r²SCAN+U run on Ba2CdMnO4 [P3_121], (10-14)-oriented surface finished: E_surf = 0.75 J m-2